crystal  method  density [g/cm³]  energy above competing phases [meV/atom]  cohesive energy [eV/atom]  states at Fermi level [per eV per atom]  expt.
rocksalt ThC  r2SCAN+rVV10  10.60  -5  7.46  0.41  density = 10.65 g/cm³ (fcc), cohesive energy = 1435 kJ/mol (heats of formation)